Simulation summary

reaction SiH₂Cl₂* → SiHCl₂* + H* on Si-terminated NbSi₂(101̄2) precovered with 3.9 N(CH₃)₂ per nm², lateral cell area: 1.53 nm²; RPBE//rev-vdW-DF2 (remark: the surface itself rearranges; the layer rearranges into a higher form than its reference, and a lower one may exist; getting through the layer probably has a higher barrier); Ea,rev (from separately adsorbed products) 0.08 eV; transition-state energy relative to the gas-phase reactant 1.23 eV
Ag at the coincidence interface of Cu(111) with two sheets of 2H-MoS2, ground-state solute site, one solute per 1.04 nm² of interface, lattice-matched at 19:12 surface cells with a 6.6° twist, MoS₂ strained by -0.2% and -0.2%; r2SCAN+rVV10 (remark: an idealized interface, with no sites tried inside the MoS2); shortest Ag–Cu interatomic distance involving the solute 2.55 Å; shortest Ag–S interatomic distance involving the solute 2.76 Å; Bader charge of the silver solute -0.05 e; local magnetic moment of the Ag solute from Hirshfeld analysis 0.00 μB; site volume of the Ag solute from Voronoi tessellation 13.6 Å³
amorphous In-Zn mixed oxide with a molar In-to-Zn ratio of 2:1, O atom (bonded to 2 In and 2 Zn; 3.24 Å from the defect) at an O vacancy (charge +2; the missing O was bonded to 3 In; nearest metals In at 2.3 Å, In at 2.7 Å, In at 2.8 Å, Zn at 2.9 Å and Zn at 3.0 Å); r2SCAN meta-GGA (remark: not checked against measurements; a learned potential made the glass; includes a lasting rearrangement of the glass; without the cell's charged background, about 0.2 eV higher per unit of positive charge; with the core hole its sign may differ); ΔEB(O 1s, initial state) with respect to the pristine-film O average 0.35 eV; O 1s BE shift (initial state only, same atom, defective minus pristine) 0.21 eV
α-AlF₃(011̄2) at its sixfold-coordinated site, ligand transfer F* + Ga(CH3)3 → CH3* + GaF(CH3)2, which hands CH3 to a top Al atom (originally bonded to 6 F), A = 1.92 nm² per surface cell; ωB97M-V//r2SCAN+rVV10 (remark: r2SCAN+rVV10 missed its lab check on barriers; a higher saddle may lie on the way; the barrier may be largely the molecule's release from another site; the saddle may be that of another motion); activation energy from the adsorbed state 1.30 eV; transition-state energy relative to the separated reactants -0.09 eV; reverse barrier from the adsorbed products 1.46 eV